Formula; Symmetry; System; Theory; Electronic density of states near the Fermi level (within about 0.2 eV) [states/eV per atom]; Strain energy [meV/atom]; Longitudinal stress in uniaxial tension (+) or compression (−) [GPa]
C2 Ge7 Sn1; #119; +1.5% [100] uniaxial strain; GFN1-xTB (tight binding); 0.187; -0.460; 0.178